Simulation summary

Q: What does r2SCAN meta-GGA give for Mo3Cr3B4 in Amm2, orthorhombic?
A: The log moment slope with log volume is 7.74 and the hydrostatic bulk modulus is 262 GPa.

Task: estimate the r²SCAN+rVV10 result for LaScSb in I4/mmm, tetragonal.
Answer: log moment slope with log volume 0.34 and hydrostatic bulk modulus 64.6 GPa